Computed values

According to LDA, potassium hexafluoroiridate(IV) (space group P-3m1) has a largest spin moment on one atom of 0.644 μB.

According to PBEsol, CdSnBi2 (space group I-42d) has an elastic constant C33 of 47.20 GPa, an elastic constant C44 of 16.48 GPa, a Poisson's ratio (Hill average) of 0.352, a longitudinal speed of sound in a polycrystal of 2.713 km/s, a transverse speed of sound in a polycrystal of 1.298 km/s and an elastic Debye temperature of 129.8 K.